Calculated properties

formula, system, functional, remark, result
(110)-oriented Si surface capped with H atoms, "reaction GaCH3(g) + H* → GaH(CH3)* (insertion in a surface bond) at a surface Si atom, lateral cell size 1.25 nm²", transition-state theory on HSE06-D3(BJ)//r2SCAN+rVV10 with a CCSD(T) cluster correction, not checked against measurements, decadic logarithm of the rate of passage over the barrier (s⁻¹ per empty site) starting from gas at 1 Torr and 400 °C -1.1; decadic logarithm of the rate of passage over the barrier (s⁻¹ per empty site) starting from gas at 1 Torr and 600 °C -0.3; decadic logarithm of the rate of passage over the barrier (s⁻¹ per empty site) starting from gas at 1 Torr and 800 °C 0.3; decadic logarithm of the rate of passage over the barrier (s⁻¹ per empty site) starting from gas at 1 Torr and 1000 °C 0.7; common logarithm of the rate coefficient in s⁻¹ for reaction from the adsorbed state at T = 400 °C 6.2; common logarithm of the rate coefficient in s⁻¹ for reaction from the adsorbed state at T = 600 °C 7.5
(101) surface of α-cristobalite SiO2 with a single-silanol density of 4.9 nm⁻², "etch step (*O)3Si(OCH3) + H2O(g) → (*O)2Si(OCH3)(OH) + *OH (H2O breaking the Si-O back bond), 1.63 nm² slab model", transition-state theory on r2SCAN+rVV10, this method missed its lab check on barriers, log base 10 of the number of barrier crossings per second per open site from the gas at 250 °C and 1 Torr -8.8; log base 10 of the number of barrier crossings per second per open site from the gas at 600 °C and 1 Torr -4.5; common logarithm of the rate coefficient in s⁻¹ for crossing the barrier from the adsorbed state at 25 °C -16.9; common logarithm of the rate coefficient in s⁻¹ for crossing the barrier from the adsorbed state at 250 °C -4.4; common logarithm of the rate coefficient in s⁻¹ for crossing the barrier from the adsorbed state at 600 °C 2.3